At the ωB97X-D3(BJ) level, the product complex of the gas-phase ligand exchange Hf(N(CH3)2)4 + AlCl3 → Hf(N(CH3)2)3Cl + Al(N(CH3)2)Cl2 (singlet) shows a Al-N distance (bond that the reaction forms) of 1.88 Å and a Al-N Mayer bond order (bond that the reaction forms) of 0.75.
At the r2SCAN molecular dynamics level, the recoil ejection of CuO from the surface of clean Cu(111) surface after addition of 9.1 O/nm² (kick along the outward normal to the group CuO as a whole with ligands that it shared with its neighbours, which has 6 Cu-Cu, 1 Cu-O and 2 O-Cu bonds to the surface and whose Cu lies 0.75 Å below the highest atom, 0.66 nm² cell at 0 K) (remark: this method missed its lab check on differences between elements' cohesive energies; may be off, as the trajectory didn't conserve energy well; the threshold for a recoil of one of its atoms alone could be quite different) shows a threshold recoil energy of 10.6 eV and a ratio of the threshold recoil energy to the frozen-atom removal energy of 1.38.
According to HSE06, a Si dangling bond (backed by two Si and one Ge) near the interface of SiO2 on Si0.5Ge0.5(001) strained to Si (0.8 Å into the Si0.5Ge0.5 from interface 2, total charge 0, reaction: Si-H + NH3 → Si-NH2 + H2) (remark: one path at one site in one model; may include a change elsewhere in the stack; not checked against measurements) has a forward barrier of 0.89 eV, a reverse barrier of 0.90 eV and a reaction energy (final less initial state) of -0.01 eV.
At the HSE06 on r2SCAN geometries level, a Ga atom (bonded to 4 O and 1 H; to 4 O without the defect; 1.72 Å from the defect) at an O vacancy holding one H (charge +1; as H on metal; the missing O was bonded to 1 In, 1 Ga and 1 Zn; nearest metals Ga at 1.8 Å, Zn at 1.9 Å, In at 2.3 Å, Ga at 3.2 Å and Ga at 3.5 Å) in amorphous 3:2:1 indium-gallium-zinc oxide (remark: such values missed their lab check; a learned potential made the glass) shows a quadrupole coupling C_Q of ⁷¹Ga of 15.5 MHz.
According to r2SCAN+rVV10, the reaction Si-H* + SiH(NMe2)3 → Si-SiH(NMe2)2* + HNMe2 (ligand exchange on a hydrogen-ended surface) on silicon (111) surface with one Si–H bond per top-layer atom (1.15 nm² cell) (remark: the saddle covers only part of the step) has a zero-point correction to the activation barrier (from the adsorbed state) of 0.11 eV and a zero-point correction to the transition-state energy (relative to the separated reactants) of 0.12 eV.
At the r2SCAN+rVV10 level, the band of the bend of CH bonded to two C and Ru (mixed with the bend of CH bonded to two C and Ir; the 3rd highest in wavenumber of 6 such; 3 modes per cell) at the reacting site after the step RuCp2 → Ru(C5H5)* + C5H5* on Ir(111)-(2×2)-O (fcc hollow, 1/4 ML) (1.0 nm² cell) (remark: such values missed their lab check in r2SCAN+rVV10; the product may have lower forms) shows a harmonic wavenumber (intensity-weighted mean) of 1062 cm-1 and a harmonic wavenumber with D in place of H of 766 cm-1.
At the r2SCAN-D4//ωB97X-D3(BJ) level, the reactant adduct in the vapor-phase protolysis step InF$_3$ + HBr → InBrF$_2$ + HF (singlet) (remark: not checked against measurements) shows an enthalpy at 298 K relative to the separated reactants of -53.0 kJ/mol.
At the rev-vdW-DF2 level, ZnCl adsorbed on Ru(0001) precovered with 15.7 Zn per nm² (1.02 nm² cell) (remark: this method missed its lab check on clean surfaces) shows a formation energy (against Zn(s), HCl(g) and H2(g)) of -0.85 eV.